Calculated properties

| compound | space group | functional | result |
|---|---|---|---|
| LaAg3Zn | I4mm, no. 107 | r2SCAN meta-GGA | average net Bader charge per La atom 1.53 e; average net Bader charge per Ag atom -0.46 e; average net Bader charge per Zn atom -0.15 e |
| Ca2CoNbO6 | P21/m, no. 11 | r2SCAN+U | average net Bader charge per Ca atom 1.61 e; average net Bader charge per Co atom 1.74 e; average net Bader charge per Nb atom 2.83 e; average net Bader charge per O atom -1.30 e |